First-principles data

We ran HSE06 on Be1 Br4 Mg1 (Cmcm) and found that its theoretical VBM–CBM gap is 4.36 eV.

We ran r²SCAN on Ga3 Ni2 (P-3m1) and found that its theoretical VBM–CBM gap is 0.00 eV.

When As1 Mg2 N3 (Cmc21) is calculated with HSE06, the theoretical VBM–CBM gap is 4.16 eV.

When AgInP2Se6 (R3) is calculated with HSE06, the theoretical VBM–CBM gap is 1.55 eV.

We ran r²SCAN+rVV10 on cubic K2Sn2O3 and found that its theoretical VBM–CBM gap is 1.35 eV.

When NiSnS2Br2 (R-3m) is calculated with r²SCAN+rVV10, the theoretical VBM–CBM gap is 1.46 eV.

When Br2 Cl2 Pb1 (C2/m) is calculated with r²SCAN+rVV10, the theoretical VBM–CBM gap is 2.08 eV.

When Hg1 In1 Li2 (Fm-3m) is calculated with r²SCAN, the theoretical VBM–CBM gap is 0.00 eV.

We ran HSE06 on Fe2Ga2S5 (P-3m1) and found that its theoretical VBM–CBM gap is 1.87 eV.

We ran GW (G0W0@r²SCAN) on NaMgSb (F-43m) and found that its theoretical VBM–CBM gap is 2.19 eV.

We ran r²SCAN on Cl3 Cs1 Li1 Na1 (Imm2) and found that its theoretical VBM–CBM gap is 5.66 eV.

We ran G0W0 with spin-orbit coupling on Ge1 K2 Te3 (P-1) and found that its theoretical VBM–CBM gap is 1.83 eV.

We ran r²SCAN on Ir2 Te3 (Pbcn) and found that its theoretical VBM–CBM gap is 0.00 eV.

When Ga1 H1 Mn3 (P4mm) is calculated with r²SCAN, the theoretical VBM–CBM gap is 0.00 eV.

We ran r²SCAN on Cs2 Li5 P2 (P-3m1) and found that its theoretical VBM–CBM gap is 0.00 eV.

We ran r²SCAN on As1 Nb1 O6 Rb2 (P21/m) and found that its theoretical VBM–CBM gap is 2.92 eV.